Computed values

compound & symmetry & functional & conduction-band effective mass [mₑ] \\
\hline
tetragonal aluminum yttrium nitride Al$_5$YN$_6$ & P4/mmm & BLYP & 0.18 \\
monoclinic zinc silicon nitride & P2$_1$/c & PBE & 0.31 \\